Simulation summary

Task: estimate the CHGNet 0.3.0 (machine-learned potential) result for NbHf5C3N3 (space group P3m1).
Answer: volume 12.0 Å³/atom

Task: estimate the rVV10 result for AlBN2 (space group Amm2) (pressurized to 1 GPa).
Answer: volume 11.1 Å³/atom